Calculated properties

BaAgAuSe2 (Cmme) | DFT-HSE06 | enthalpy of formation -0.99 eV/atom
magnesium hexafluorotitanate (MgTiF6) (Fm-3m) | DFT-HSE06 | enthalpy of formation -3.68 eV/atom